Computed values

crystal; symmetry; system; theory; remark; result
clean Rh(111); -; ordered monolayer of the phosphonic acid C18H39O3P (R-PO(OH)2 → RPO3* + H2, R = octadecyl); r2SCAN+rVV10 on rev-vdW-DF2 geometries; "not checked against measurements; a small difference, which magnifies errors"; "incremental reaction energy per added molecule (3.22 → 4.02 nm⁻², negative if exothermic) -2.8 eV; incremental reaction energy per added molecule (4.02 → 4.60 nm⁻², negative if exothermic) -2.1 eV"
gaseous ZnEt(NHtBu); -; name: (tert-butylamido)(ethyl)zinc; binary-encounter-Bethe (BEB) theory on G0W0 levels//ωB97X-D3(BJ); not checked against measurements; incident electron energy at maximum ionization cross section 78 eV
selenium-doped 2H-WS₂ (P63/mmc) at a doping level of 7.7×10²⁰ atoms/cm³ (2.08% S-site substitution); -; bulk layered crystal, periodic array of neutral dopants, at the undoped r2SCAN+rVV10 lattice, site symmetry 3m; r2SCAN+rVV10; not checked against measurements; "mean nearest-neighbour distance of selenium 2.527 Å; distance of Se from the ideal lattice position 0.16 Å; average bond length of the replaced host atom before doping 2.409 Å"
TiN(001)/m-HfO₂(010)/TiN(001) stack; -; "N vacancy (in the electrode's outer plane; nearest its centre are Ti at 2.2 Å, Ti at 2.2 Å and Ti at 2.2 Å) in a stack"; PBEsol on r2SCAN geometries; "atoms' shifts narrowly missed their lab check; one small model of the interface; the stack has a lower, rebuilt form"; "initial-state Ti 2p core-level binding-energy shift from the defect, 2-atom mean at 2.2 Å from the defect's centre, sort ranked 3rd highest in value of 3 there -0.29 eV; initial-state Ti 2p core-level binding-energy shift from the defect, 2-atom mean at 2.2 Å from the defect's centre, sort ranked 2nd highest in value of 3 there -0.21 eV; defect-induced Ti 2p core-level binding energy shift (initial-state approximation, single atom at 2.2 Å from the defect centre, highest-valued of 3 groups there) -0.11 eV; defect-induced initial-state ΔE_B(N 1s) for one atom at a distance of 2.8 Å from the defect center -0.02 eV; defect-induced initial-state ΔE_B(O 1s) for one atom at a distance of 2.9 Å from the defect center 0.15 eV; defect-induced initial-state ΔE_B(N 1s) for one atom at a distance of 2.9 Å from the defect center 0.07 eV"
monoclinic CoGe; C2/m, No. 12; -; DFT-HSE06; "not checked against measurements; this method has a lower state, which isn't used"; "ballistic conductance per unit area across the (111) plane 0.795 ×10¹⁵ S/m²; average Sharvin conductance per unit area over all plane orientations 0.613 ×10¹⁵ S/m²"
single Hf adatom on clean GaN(10-10); -; -; DFT-PBEsol; "the same calculation in r2SCAN+rVV10 missed its lab check on barriers; the adatom is metastable, as it's lower once it enters or rearranges the surface; it may sink or react before it hops"; hopping diffusion barrier E_hop along the lowest-barrier direction 1.803 eV
iridium silicide (IrSi); Pnma, No. 62; Ni diffusing by the vacancy mechanism, on Ir's site, paired with a vacancy of Ir, axes b < a < c; DFT-r2SCAN; -; "Bader charge of Ni in the lowest-energy configuration -0.18 e; magnetic moment of Ni in the lowest-energy state 0 μB; defect relaxation volume in the ground state -7.5 Å³; closest Ni-Si contact in the lowest-energy structure 2.34 Å; closest Ni-Ir contact in the lowest-energy structure 2.74 Å"
reaction Al(hfac)Cl2* → AlCl2* + hfac* on Al/Cu-terminated η2-CuAl(001) (axes b < c < a); -; hfac: hexafluoroacetylacetonate; rev-vdW-DF2; -; "Al–O distance in the transition state, breaking bond 4.89 Å; magnitude of the TS imaginary frequency with the slab atoms held fixed 89 cm^-1; q_Bader(ads) at the TS -2.84 e; zero-point energy correction to the forward activation energy -0.06 eV"